First-principles data

[HSE06 hybrid DFT] amorphous SiO₂ on an amorphous InGaZnO₄ substrate, Si atom (bonded to 4 O at 1.61 to 1.63 Å; 5.5 Å into the amorphous SiO2 from the interface) in a stack (remark: one small model of the interface): ground-state intrinsic atomic orbital (IAO) charge on the silicon atom = 1.82 e
[DLPNO-CCSD(T)/CBS//B3LYP-D4 plus ωB97M-V/SMD solvation] the aqueous reaction Si(OH)3(NH2) + H2SO4 → NH3 + Si(OH)3(OS(O)2(OH)), undissociated molecules at 1 mol/L in pure water, no explicit solvent (remark: checked against only a few measurements): ΔG of reaction (25 °C) = -31.8 kJ/mol
[HSE06 hybrid DFT] Si dangling bond bonded to two O atoms and one Si atom near the interface between SiO₂ and Si(001) in model 2, 0.9 Å into the amorphous SiO2 from interface 1, total charge 0, reaction: Si• + HCl → Si-Cl + H (remark: one path at one site in one model; not checked against measurements): total-energy change from initial to final state = 0.23 eV
[ωB97M-V/SMD//B3LYP-D4 with 12 explicit outer waters] formation of dissolved [Co(C₄H₄O₄)(H₂O)₅] from [Co(H₂O)₆]²⁺ and C₄H₄O₄²⁻ in water with release of H₂O, ligand, in any protonation state: succinate (remark: this method missed its lab check; the method's mean absolute error on like measurements is 1.8 log units): log₁₀ K_bind (25 °C) = 6.5, ΔrG° at 25 °C = -37.0 kJ/mol
[HSE06 + Boltzmann transport with a constant mean free path] Sr₃Tl₅ (#63), after r2SCAN structural relaxation, unit cell with b < a < c (remark: the same calculation in r2SCAN missed its lab check; a component's sign depends on the scattering that is assumed): ordinary RH (B ∥ a, B → 0, 295 K) = -3.01 ×10⁻¹⁰ m³/C, weak-field ordinary Hall coefficient at 295 K with the magnetic field along the b axis = -6.43 ×10⁻¹⁰ m³/C, low-field ordinary RH (295 K, H ∥ c) = 0.865 ×10⁻¹⁰ m³/C, directionally averaged low-field Hall coefficient R0 at T = 295 K = -2.86 ×10⁻¹⁰ m³/C
[HISS] O-site vacancy in amorphous quaternary In–Ga–Zn–O, In:Ga:Zn = 5:1:6, 162-atom supercell, sample 7, EF at the CBM, referenced to ½O₂ (remark: a learned potential made the glass; not checked against measurements): site-minimum formation energy, charge 0 = 2.59 eV
[r2SCAN meta-GGA] amorphous In-Ga-Zn oxide (In:Ga:Zn = 1:4:1), O atom (neighbours Ga at 1.87 Å (which has 4 O), Ga at 1.87 Å (4 O), Ga at 2.00 Å (4 O); 4.96 Å from the defect) at an O vacancy holding one H (charge 0; as H on metal; the missing O was bonded to 1 In, 2 Ga and 1 Zn; nearest metals Ga at 1.8 Å, Zn at 2.1 Å, In at 2.3 Å, Ga at 2.5 Å and Ga at 3.5 Å) (remark: a learned potential made the glass; it may ionize in a larger cell; this form is never the stable one in HSE06): spin-up minus spin-down s-electron count in the atomic PAW sphere = 0.014 electrons, p-electron spin moment of the atom within its PAW sphere = 0.033 electrons
[harmonic transition-state theory on optB88-vdW//rev-vdW-DF2] reaction Rh(cod)(Cp)* → Rh(cyclo[CH2CH2CHCHCH2CHCHCH])(Cp)* + H* on Rh(111) precovered with 3.8 NH per nm², 1.57 nm² cell, cod: 1,5-cyclooctadiene (remark: the same calculation in rev-vdW-DF2 missed its lab check on clean surfaces' barriers; any barrier to entering the layer is left out; may be too fast, as any rise to the separated fragments isn't counted): log10(reaction probability per collision from the gas) at 300 °C, site blocking by the layer ignored = -0.2
[GGA-PBEsol] polar Pca2₁ phase of ZrO₂ with 6.25 cat.% Ge, Zr₃₀Ge₂O₆₄ SQS (one configuration), (001) film, in-plane strain -2% biaxial, single domain, long axis labelled 1, polarization axis labelled 3 with its sense taken from the fluorite parent (remark: not checked against measurements): effective piezoelectric coefficient d33,f of a clamped film along the film normal = -3.00 pm/V
[r2SCAN on r2SCAN+rVV10 geometries] vitreous Si₂N₂O, reaction Si-O + HF → Si-F + H-O of one molecule with one Si-O bond, for one representative 1.64 Å Si–O bond, attacked Si coordinated by 1 O and 3 N, leaving O by 2 Si, Si–O–Si angle 122° (remark: the same calculation in r2SCAN+rVV10 missed its lab check on reaction energies; a learned potential made the glass; other bonds change too; the attacked bond doesn't fully break): reaction energy relative to the gas-phase molecule and the pristine glass (negative = exothermic) = 1.33 eV
[optB88-vdW on rev-vdW-DF2 geometries] bare Au(111) surface, ordered monolayer of the thiol C10H5F17S (R-SH → RS* + ½ H2, R = 1H,1H,2H,2H-perfluorodecyl), 2.75 molecules per square nanometre, with 1 in the computational cell (remark: not checked against measurements; noisy by about 0.05 eV; without the herringbone reconstruction): work function Φ of the uncoated substrate = 5.49 eV
[CCSD(T)-corrected RPA+rSE//r2SCAN+rVV10] AlMe3 adsorbed on Si(110), with one H on each top Si atom, coverage 0.80 per nm², intact (remark: not checked against measurements; counts from the monomer, though the vapour can be largely dimers): ΔE_ads (negative means binding) = -0.41 eV